Computed values

Cu5Al [F-43m], on the lattice of Cu5Sn / r2SCAN / mean distance to the closest neighbouring atom 2.560 Å / average nearest-neighbor distance at the 16-coordinate Al site 2.870 Å